{"compound": "IrCuAl2", "space_group": "P4/mmm", "system": "-1% biaxial strain in the (100) plane", "method": "DFT-r2SCAN", "electronic density of states near the Fermi level (within about 0.2 eV) [states/eV per atom]": 0.272}
{"compound": "MnCo5O12", "space_group": "C2/m, no. 12", "method": "DFT-r2SCAN", "electronic density of states near the Fermi level (within about 0.4 eV) [states/eV per atom]": 0.409, "spin polarization ratio near the Fermi energy [%]": -87.41, "largest atomic spin magnetic moment [μB]": 2.552}